Simulation summary

Calculations on monoclinic Al3CuN5P(102) (P21, #4) with r²SCAN yield a surface energy γ of 2.0 J/m2.
With r²SCAN, we obtain for monoclinic O24Sm2Sr21(001) (P2/m, #10) a surface energy γ of 0.6 J/m2.